Within CCSD(T)//ωB97X-D3(BJ), the gas-phase dissociative electron attachment e⁻ + PdO(OH) → PdO⁻ + OH (remark: not checked against measurements) is found to have a thermodynamic energy threshold E<sub>thr</sub> at 0 K of 1.03 eV.
Within ωB97M-V/SMD//B3LYP-D4, H<sub>2</sub>SO<sub>4</sub> attack on a Si(OH)F<sub>2</sub>-OSiH<sub>3</sub> cluster representing SiO<sub>2</sub> with Si–O bond rupture in aqueous medium (reactants plus 3 explicit H2O, preformed etchant complex conc. 1 M, associative mechanism) (remark: this method missed its lab check; in ωB97M-V/SMD it lies below a neighboring minimum, so is no barrier from that side) is found to have a ΔG(separated reactants → TS2) at 25 °C (H transfer) of 63.0 kJ/mol.
the isolated neutral In–Hg diatomic system (lowest electronic state found, unrestricted calculation) was studied in scalar-relativistic r2SCAN, where its S² expectation value at an internuclear distance of 0.9 Å equals 0.75, its S² expectation value at an internuclear distance of 1 Å equals 0.76, its S² expectation value at an internuclear distance of 1.1 Å equals 0.76, its S² expectation value at an internuclear distance of 1.2 Å equals 3.76, its S² expectation value at an internuclear distance of 1.3 Å equals 3.76 and its S² expectation value at an internuclear distance of 1.4 Å equals 3.76.
Within r2SCAN, a Zn atom (with a share of the trapped electrons; neighbours O at 1.94 and 2.10 Å; nearest metal Zn at 2.59 Å; 2.65 Å from the defect) at interstitial H (charge -1; as a hydroxyl; nearest metals Zn at 2.5 Å, Zn at 2.6 Å, In at 2.7 Å, In at 2.9 Å and Zn at 2.9 Å) in amorphous phase of In-Ga-Zn-O with 2:1:3 cation stoichiometry (remark: a learned potential made the glass; it may ionize in a larger cell; metals trap two of the electrons, and in HSE06 such forms are almost never as stable as charge +1) is found to have an excess s-electron population in the atomic sphere over that of the same atom in the absence of the defect of 0.11.
Within ωB97M-V//ωB97X-D3(BJ), the gas-phase dissociation ZnMeI⁻ → ZnI⁻ + CH3 (remark: not checked against measurements) is found to have a dissociation energy at 0 K of 1.13 eV.
Within LAK on r2SCAN geometries, an In atom (neighbours O at 2.09, 2.13, 2.15, 2.24, 2.25 and 2.26 Å; nearest metal Ga at 2.89 Å; 2.22 Å from the defect) at an O vacancy (charge +2; the missing O was bonded to 3 In; nearest metals In at 2.2 Å, In at 2.3 Å, In at 2.4 Å, Zn at 2.8 Å and Ga at 3.4 Å) in amorphous InGaZnO4 (cooled at 3 K/ps) (remark: such values missed their lab check, which had only other elements; a learned potential made the glass; includes a lasting rearrangement of the glass; the sign means little, as η is near 1) is found to have a ¹¹⁵In quadrupolar coupling constant C_Q of -193 MHz and an electric-field-gradient (EFG) asymmetry η of 0.92.
Within r2SCAN+rVV10, NbOI<sub>2</sub>-structured NbOI<sub>2</sub> in the monolayer limit (at +2% strain along the metal-oxygen chain axis with the other axis held, uniform polarization reversal at fixed lattice, s is the path length over all atoms) (remark: not checked against measurements) is found to have an energy relative to the start at s = 0.06 Å of 6.9 meV per 8-atom cell, an energy relative to the start at s = 0.12 Å of 38.9 meV per 8-atom cell, an energy relative to the start at s = 0.2 Å of 70.6 meV per 8-atom cell, an energy relative to the start at s = 0.3 Å of 26.0 meV per 8-atom cell and an energy relative to the start at s = 0.38 Å of 10.5 meV per 8-atom cell.
Within LAK on r2SCAN geometries, an O atom (bonded to 4 In; to 3 In and 1 Zn without the defect; 2.35 Å from the defect) at an O vacancy holding one H (charge -1; as H on metal; the missing O was bonded to 3 In and 1 Zn; nearest metals Ga at 1.7 Å, In at 1.7 Å, In at 2.5 Å, In at 2.9 Å and Zn at 3.2 Å) in amorphous phase of In-Ga-Zn-O with 4:1:1 cation stoichiometry (remark: such values missed their lab check; a learned potential made the glass; metals trap two of the electrons, and in HSE06 such forms are almost never as stable as charge +1) is found to have a ¹⁷O C_Q of -2.07 MHz.
Within a mean-field microkinetic model on r2SCAN+rVV10//rev-vdW-DF2 (worse than guessing on published processes), thermal ALD of Mo3Si on Si-terminated Mo3Si(110) from MoH2Cp2, then SiH4, then H2 (doses: 10 Pa for 2 s then 100 Pa for 10 s then 100 Pa for 10 s, with 5 s purges) (remark: this model missed its lab check; growth from the precursor alone may be false; the model has no sink for the precursor's carbon, so any that stays limits growth; no growth of Mo3Si, with solid SiC favoured; that may be false, as this functional puts deposition too far uphill) is found to have a net per-cycle Mo growth at 100 °C of 0.00 atoms/nm², a net per-cycle Si growth at 100 °C of 0.00 atoms/nm², a net per-cycle Mo growth at 200 °C of 0.00 atoms/nm², a net per-cycle Si growth at 200 °C of 0.00 atoms/nm², a net per-cycle Mo growth at 300 °C of 0.00 atoms/nm² and a net per-cycle Si growth at 300 °C of 0.00 atoms/nm².
An In atom (bonded to 6 O; 2.64 Å from the defect) at interstitial H (charge +1; as a hydroxyl; nearest metals In at 2.6 Å, In at 2.6 Å, In at 2.7 Å, In at 2.8 Å and Zn at 3.5 Å) in amorphous In-Ga-Zn oxide (In:Ga:Zn = 5:1:6) was studied in HSE06 on r2SCAN geometries (remark: such values missed their lab check, which had only other elements; a learned potential made the glass; includes a lasting rearrangement of the glass), where its ¹¹⁵In quadrupolar coupling constant C_Q equals -232 MHz.
Within HSE06 ΔSCF on r2SCAN geometries, La<sub>Hf</sub> in monoclinic HfO<sub>2</sub> (charge -1, atom: O with 2 Hf at 1.97 to 2.07 Å and 1 La at 2.26 Å, 2.3 Å from the defect) (remark: such values missed their lab check) is found to have an O 1s XPS chemical shift vs. the equivalent site in the defect-free crystal of -0.63 eV and an O 1s core-level shift with respect to the site-averaged pristine bulk value of -0.89 eV.
the gas-phase dissociative ionization e⁻ + HfCl2(OH)2 → HfCl2(OH) + OH⁺ + 2 e⁻ was studied in r2SCAN-D4//ωB97X-D3(BJ) (remark: not checked against measurements), where its thermodynamic energy threshold E<sub>thr</sub> at 0 K equals 18.61 eV.
Tricarbonyl(2,3-dimethylbutadiene)ruthenium adsorbed on a full inhibitor layer of butylphosphonic acid (bound by BuPO3H2 → PC4H10O3* + ½ H2; 5.4 per nm²) on clean Cu(111) (in-plane cell area 1.48 nm²) was studied in r2SCAN+rVV10, where its shortest H(molecule)–H(inhibitor) distance equals 2.20 angstrom, its h(Ru) of the precursor above the uppermost heavy atom of the unperturbed layer equals 4.0 angstrom and its net Bader charge of the adsorbed molecule equals -0.01 e.
Ru in #194 (under uniaxial tension along [10-10], all other stress components relaxed) was studied in PBEsol (remark: not checked against measurements), where its nominal tensile strain at the stress maximum equals 16.2 %.
a single Rh adatom at a B-type step on Rh(111) with W in every other edge site was studied in r2SCAN+rVV10 (remark: the slab's magnetism may be an artefact; the added element's arrangement is assumed), where its E(step foot) − E(terrace) equals -1.327 eV.
CCHCHCHO adsorbed on W(110) was studied in optB88-vdW//rev-vdW-DF2 (remark: the same calculation in rev-vdW-DF2 missed its lab check), where its E<sub>form</sub> (ref. CH<sub>4</sub>(g), H<sub>2</sub>O(g), H<sub>2</sub>(g)) equals 2.29 eV.
vacancy-compensated Nd-doped Pca2₁ ZrO<sub>2</sub>, Nd on 6.25% of cation sites and vacancies on 1.56% of O sites (zero external stress, random alloy modelled by one Zr<sub>30</sub>Nd<sub>2</sub>O<sub>63</sub> SQS) was studied in r2SCAN+rVV10, where its mean Nd charge state from Bader partitioning, positive for electron loss equals 2.20 e, its mean Zr charge state from Bader partitioning, positive for electron loss equals 2.69 e and its mean O charge state from Bader partitioning, positive for electron loss equals -1.35 e.
the aqueous cleavage of the B-O bond of B(OH)F-OSi(OH)3 (a cluster model of borosilicate glass) by HF with H3O⁺ (3 further explicit waters, etchant at 1 mol/L, its parts already together, associative path) was studied in r2SCAN-D4/SMD//B3LYP-D4 (remark: this method missed its lab check; no saddle was found, so a constrained structure stands in for it), where its Gibbs energy ΔG of the B–O bond-breaking transition state TS3 at 25 °C referenced to infinitely separated reactants equals 31.6 kJ/mol.
Within HSE06, Se-site Y in free-standing 2H-MoSe<sub>2</sub> single layer is found to have a most stable charge state for E<sub>F</sub> at midgap of 0.00 e, a highest stable charge state of 1 e and a q<sub>min</sub> (stable charge states) of -1 e.
the reaction Al(CH3CH(CH2)CH3)2(CH3)* → Al(CH3CH(CH2)CH3)2* + CH3* on Al-terminated Al3Ta(110) was studied in r2SCAN+rVV10//rev-vdW-DF2 (remark: this method puts whole depositions too far uphill; a bond is so stretched that an adsorbate may be little more than its pieces), where its ΔE of reaction with adsorbates at infinite separation equals 0.34 eV.
The perfect 0° (screw) dislocation in ZnSe in #216 (Burgers vector 1/2⟨110⟩, line along ⟨110⟩, core structure: shuffle set, in the middle of a six-membered ring, dipole array with cores 20 Å apart) was studied in r2SCAN (remark: not checked against measurements), where its minimum zinc-selenium bond length at the dislocation core equals 2.39 angstrom and its max. Zn-Se bond length (dislocation core) equals 2.68 angstrom.
Within HSEsol, a nearest-neighbor B<sub>Si</sub>–V<sub>O</sub> pair in HfSiO<sub>4</sub> in #141 (most favourable atomic arrangement for each defect charge) (remark: not checked against measurements) is found to have a (+/2+) defect level above the top of the valence band of 0.04 eV, a pressure coefficient of the (+2/+1) transition level relative to the valence band maximum of -20 meV/GPa and a pressure coefficient of the (+2/+1) transition level relative to the conduction band, as depth below the CBM of 42 meV/GPa.
Within HSE06 ΔSCF on r2SCAN+rVV10 geometries, a C atom (in C5H7O; bonded to H and 2 C) of reacted acetylacetone (enol) (split into C5H7O (on Si) and OH (on Si)) on bare Si(100), with buckled dimers (p(2×2)) (coverage 0.85 per nm²) (remark: other products may be lower; less sure, as electrons probably drifted into a level that the hole pulls down) is found to have a C 1s binding energy (referenced to the vacuum level of the adsorbate-free surface, calibrated to one measured line) of 289.86 eV.
The etch step (*O)3Si(OH) + HCl(g) → (*O)3SiCl + H2O(g) (HCl replacing OH) on amorphous SiO2 with 4.1 OH per nm² (at a site where one Si atom starts bonded to O at 1.60, O at 1.63, O at 1.64, O at 1.64 Å, 1.45 nm² cell) was studied in transition-state theory on ωB97M-V//r2SCAN+rVV10 with a CCSD(T) cluster correction (remark: r2SCAN+rVV10 missed its lab check on barriers; one patch of a glass that a learned potential made; one site of one small amorphous model; the surface is metastable, as it has a lower form), where its log10 of the rate of passing over the activation barrier in s⁻¹ per available site, gas reactant at 1 Torr, 25 °C equals -15.6, its log10 of the rate of passing over the activation barrier in s⁻¹ per available site, gas reactant at 1 Torr, 250 °C equals -8.0, its log10 of the rate of passing over the activation barrier in s⁻¹ per available site, gas reactant at 1 Torr, 600 °C equals -3.8, its log10 of the unimolecular rate constant in s⁻¹ at 25 °C, adsorbed state to transition state equals -10.5, its log10 of the unimolecular rate constant in s⁻¹ at 250 °C, adsorbed state to transition state equals -0.9 and its log10 of the unimolecular rate constant in s⁻¹ at 600 °C, adsorbed state to transition state equals 4.2.